Simulation summary

Within r²SCAN, Sc4AlN2S (P-6m2) is found to have a resistivity times mean free path along worst axis of 184 ×10⁻¹⁶ Ω m².
monoclinic Ca<sub>2</sub>Ir<sub>2</sub>Zn<sub>3</sub>Sn (Cm) was studied in r²SCAN, where its resistivity times mean free path along worst axis equals 58.5 ×10⁻¹⁶ Ω m².
hexagonal Ba<sub>2</sub>Ag<sub>3</sub>Sn<sub>6</sub> (P-62m) was studied in r²SCAN, where its resistivity times mean free path along worst axis equals 39.3 ×10⁻¹⁶ Ω m².
Within r²SCAN, AgGa4 (Imma) is found to have a resistivity times mean free path along worst axis of 10.2 ×10⁻¹⁶ Ω m².